Calculated properties

Cs5Rb19Te12 (P-62m) / PBEsol / density 3.68 g/cm³
In2Se3 (P-3m1, #164) / r²SCAN+rVV10 (remark: the crystal is unstable) / energy to give off solid Se 0.65 eV per Se atom